First-principles data

According to DFT-PBEsol, hcp indium (P6_3/mmc) has a DOS within ~0.4 eV of EF of 0.468 states/eV per atom.
According to DFT-PBEsol, gold incorporated on the palladium sublattice (site 3 of 3) in tetragonal ordered SrPd2Ge1.5Si0.5 (P-4m2) (1 out of 16) has a DOS within ~0.4 eV of EF of 0.495 states/eV per atom.
According to DFT-PBEsol, titanium incorporated on the zirconium sublattice (site 3 of 3) in rhombohedral ordered Hf0.375Zr0.625N (R-3m) (1 out of 10) has a DOS within ~0.4 eV of EF of 0.317 states/eV per atom.
According to vdW-DF, Cu4Al (C2/m) has a DOS within ~0.4 eV of EF of 0.302 states/eV per atom.
According to MS0, tetragonal Ti2WAgAl8 (P4mm) has a DOS within ~0.4 eV of EF of 0.541 states/eV per atom, a spin polarization near the Fermi level of -0.05 % and a largest atomic spin magnetic moment of 0.207 Bohr magnetons.
According to DFT-r2SCAN, In substituting for Si in Fe3Si (Fm-3m) (25% In) has a DOS within ~0.4 eV of EF of 0.719 states/eV per atom, a spin polarization near the Fermi level of -49.51 %, a net μ_spin per cell of 28.16 Bohr magnetons and a largest atomic spin magnetic moment of 2.721 Bohr magnetons.
At the HISS level, a neutral niobium-on-nickel antisite defect in cubic NbCo4Ni (F-43m) (cell size N_atoms = 24) shows a DOS within ~0.4 eV of EF of 0.336 states/eV per atom, a spin polarization near the Fermi level of 3.93 % and a largest atomic spin magnetic moment of 2.112 Bohr magnetons.
According to r2SCAN+rVV10, silicon incorporated on the aluminum sublattice (next to 6 Al and 4 Ni) in monoclinic CaNi5Al7 (C2) (1 out of 14) has a DOS within ~0.4 eV of EF of 0.428 states/eV per atom.